Simulation summary

Compound  System  Functional  Remark  Result
bare (100) face of TiN  reaction [C8H17O3P]H* + MoO2Cl2 → [C8H17O3P]MoOCl2(OH)* at a full inhibitor layer of octylphosphonic acid (bound by OctPO3H2 → PC8H18O3* + ½ H2; 5.0 per nm²), lateral cell area: 1.78 nm²  optB88-vdW//r²SCAN+rVV10  not checked against measurements  reaction energy (from the separated reactants to the adsorbed products) -1.45 eV
amorphous HfO2 with 6.7 OH per 100 Å² of surface  reaction O-H* + HfCp(NMe2)3 → O-Hf(C5H5)(NMe2)2* + HNMe2 (HfCp(NMe2)3 = (cyclopentadienyl)tris(dimethylamido)hafnium) at a full inhibitor layer of 1-octanethiol (bound by OctSH + OH* → C8H17S* + H2O; 4.2 per nm²), less one molecule per cell,, lateral cell area: 1.19 nm²  r²SCAN+rVV10  not checked against measurements; a spectator ligand has slipped on or left its metal; a surface atom is drawn up, over an unknown barrier; one patch of a glass that a learned potential made  reaction energy (from the separated reactants to the adsorbed products) 0.79 eV
(2×1)-O/Mo(110) with 1/2 ML of O at 3-fold sites  reaction [C2H6N]* + Ru(EtCp)2 → EtCp* + [C2H6N]Ru(EtCp) (Ru(EtCp)2 = bis(ethylcyclopentadienyl)ruthenium) at a full inhibitor layer of (dimethylamino)trimethylsilane (bound by SiMe3(NMe2) → SiC3H9* + C2H6N*; 1.1 per nm²), lateral cell area: 1.82 nm²  r²SCAN+rVV10  not checked against measurements; a structure isn't fully relaxed  reaction energy (from the separated reactants to the separated products) 3.15 eV
pristine NiSi(010) in the Pnma setting, where b is the smallest lattice parameter  reaction MoO2Cl2 → MoOCl2* + O* at a full inhibitor layer of butanethiol (bound by BuSH → C4H9S* + H*; 4.4 per nm²), less one molecule per cell,, lateral cell area: 1.13 nm²  optB88-vdW//r²SCAN+rVV10  not checked against measurements; the reference layer relaxed to a lower form; the slab has a lower form  reaction energy (from the separated reactants to the adsorbed products) -2.07 eV
Mo native oxide, modeled as a-MoO3 with 4.1 OH/nm²  reaction O-H* + Ru(EtCp)2 → O-Ru(EtCp)* + EtCpH (Ru(EtCp)2 = bis(ethylcyclopentadienyl)ruthenium) at a full inhibitor layer of ethanol (bound by EtOH + OH* → C2H5O* + H2O; 3.4 per nm²), lateral cell area: 1.46 nm²  rev-vdW-DF2//r²SCAN+rVV10  not checked against measurements; one patch of a glass that a learned potential made  reaction energy (from the separated reactants to the adsorbed products) -0.43 eV; reaction energy (from the separated reactants to the separated products) 0.63 eV
bare (100) face of TiC  reaction Hf(NEtMe)4 → C12H31HfN4* + H* (by C-H scission; Hf(NEtMe)4 = tetrakis(ethylmethylamido)hafnium), lateral cell area: 1.21 nm²  r²SCAN+rVV10  not checked against measurements  reaction energy (from the separated reactants to the adsorbed products) -2.11 eV
clean CoSi2(111) whose top three atomic planes are Si, Co and Si, in that order  reaction Mo(CO)6 → Mo(CO)5* + CO*, lateral cell area: 1.10 nm²  optB88-vdW//r²SCAN+rVV10  not checked against measurements; other bonds change too  reaction energy (from the separated reactants to the adsorbed products, with the surface annealed) -1.04 eV
Ru(0001), with a quarter layer of O in hcp hollows (2×2)  reaction MoO2Cl2 → MoO2Cl* + Cl* at a full inhibitor layer of (dimethylamino)trimethylsilane (bound by SiMe3(NMe2) → SiC3H9* + C2H6N*; 1.1 per nm²), less one molecule per cell,, 1.76 nm² cell  optB88-vdW//r²SCAN+rVV10  not checked against measurements  reaction energy (from the separated reactants to the adsorbed products) -2.91 eV
amorphous Al2O3 with a surface F density of 7.2 nm⁻²  reaction [C6H6N]H* + Ru(EtCp)2 → [C6H6N]Ru(EtCp)* + EtCpH (Ru(EtCp)2 = bis(ethylcyclopentadienyl)ruthenium) at a full inhibitor layer of aniline (bound by aniline → aniline*; 0.9 per nm²), lateral cell area: 1.11 nm²  optB88-vdW//r²SCAN+rVV10  not checked against measurements; one patch of a glass that a learned potential made; the slab has a lower form  reaction energy (from the separated reactants to the adsorbed products) 0.23 eV
clean (110) facet of W  reaction HfCl4 → HfCl3* + Cl* at a full inhibitor layer of benzoic acid (bound by PhCOOH → C7H5O2* + ½ H2; 2.0 per nm²), lateral cell area: 1.48 nm²  optB88-vdW//r²SCAN+rVV10  not checked against measurements; the inhibitors move aside, over an unknown barrier  reaction energy (from the separated reactants to the adsorbed products) -0.86 eV
amorphous WO3 surface bearing 4.1 OH groups per square nanometer, a model of the native oxide on W metal  reaction O-[C5H13O2Si]* + HfCl4 → O-HfCl3* + [C5H13O2Si]Cl at a full inhibitor layer of trimethoxy(propyl)silane (bound by Si(nPr)(OMe)3 + H* → SiC5H13O2* + CH4O; 2.0 per nm²), less one molecule per cell,, lateral cell area: 1.46 nm²  ωB97M-V//r²SCAN+rVV10  not checked against measurements; one patch of a glass that a learned potential made  reaction energy (from the separated reactants to the separated products) 0.18 eV
(0001) face of beta-Si3N4 with a mixed termination of 6.0 Cl and 6.0 NH per square nanometre  reaction Cl* + MoF6 → F* + MoF5Cl, lateral cell area: 1.50 nm²  optB88-vdW//r²SCAN+rVV10  not checked against measurements  reaction energy (from the separated reactants to the adsorbed products) -0.78 eV; reaction energy (from the separated reactants to the separated products) -0.36 eV; desorption energy of the gaseous product 0.42 eV
H-terminated Si(110) (one H per top-layer Si atom)  reaction Si-H* + MoOCl4 → Si-Cl* + MoHOCl3, lateral cell area: 1.25 nm²  HSE06-D3(BJ)//r²SCAN+rVV10  not checked against measurements; the gaseous product is hardly bound there  reaction energy (from the separated reactants to the adsorbed products) -0.42 eV
native oxide of Co metal (wurtzite CoO(0001) model, 5.7 bridging OH groups per nm²)  reaction O-H* + Hf(NMe2)4 → O-Hf(NMe2)3* + HNMe2 (Hf(NMe2)4 = tetrakis(dimethylamido)hafnium) at a full inhibitor layer of butylphosphonic acid (bound by BuPO3H2 → PC4H10O3* + H*; 2.8 per nm²), lateral cell area: 1.40 nm²  r²SCAN+rVV10  not checked against measurements; a product has no bond to the surface, and might desorb; a surface atom is drawn up, over an unknown barrier; other bonds change too  reaction energy (from the separated reactants to the adsorbed products) -1.92 eV; reaction energy (from the separated reactants to the separated products) -1.27 eV
clean (100) facet of Cu  reaction Ru(tmm)(CO)3 → C7H5O3Ru* + H* (by C-H scission; Ru(tmm)(CO)3 = tricarbonyl(trimethylenemethane)ruthenium), lateral cell area: 1.01 nm²  r²SCAN+rVV10  not checked against measurements  reaction energy (from the separated reactants to the adsorbed products) -0.92 eV
Si0.5Ge0.5(100)-(2×1), with one H on each dimer atom  reaction Ge-H* + SiH3Cl → Ge-Cl* + SiH4, 1.22 nm² cell  HSE06-D3(BJ)//r²SCAN+rVV10  not checked against measurements; one random arrangement of the alloy  reaction energy (from the separated reactants to the adsorbed products) -0.21 eV; reaction energy (from the separated reactants to the separated products) 0.05 eV; desorption energy of the gaseous product 0.25 eV